{"formula": "a 5-layer stack of WS2 in AbA BcB CaC BcB AbA stacking", "case": "sites lettered from the bottom, anions in capitals", "xc": "r²SCAN+rVV10", "remark": "not checked against measurements", "VBM at Γ relative to the vacuum level above [eV]": -5.247, "layer-resolved VBM weight (layer 1, numbered bottom to top) [%]": 4, "layer-resolved VBM weight (layer 2, numbered bottom to top) [%]": 24, "layer-resolved VBM weight (layer 3, numbered bottom to top) [%]": 43, "layer-resolved VBM weight (layer 4, numbered bottom to top) [%]": 24, "layer-resolved VBM weight (layer 5, numbered bottom to top) [%]": 4}
{"formula": "5-layer stack of WSe2 in AbA BcB CaC BcB CbC stacking", "case": "stacking listed bottom to top, anions in uppercase", "xc": "LDA", "remark": "not checked against measurements", "VBM relative to the vacuum level above [eV]": -5.040, "E_CBM − E_vac (top side) [eV]": -4.076}
{"formula": "5-layer stack of BN in Ab Bc Ca Ab Ca stacking", "case": "stacking listed bottom to top, anions in uppercase", "xc": "HSE06 on r²SCAN+rVV10 geometries", "remark": "not checked against measurements", "valence-band maximum (VBM) at K vs. vacuum above the slab [eV]": -6.388, "layer-resolved VBM weight (layer 1, numbered bottom to top) [%]": 100, "layer-resolved VBM weight (layer 2, numbered bottom to top) [%]": 0.00, "layer-resolved VBM weight (layer 3, numbered bottom to top) [%]": 0.00, "layer-resolved VBM weight (layer 4, numbered bottom to top) [%]": 0.00, "layer-resolved VBM weight (layer 5, numbered bottom to top) [%]": 0.00}
{"formula": "0°-aligned MoS2/MoS2 bilayer (bottom layer AbA, top layer BcB)", "case": "εxx = εyy = +1%, atomic planes listed from the bottom, A/B/C for anions and a/b/c for cations", "xc": "optB86b-vdW", "remark": "not checked against measurements", "VBM relative to the vacuum level above [eV]": -5.642, "E_CBM − E_vac (top side) [eV]": -4.577}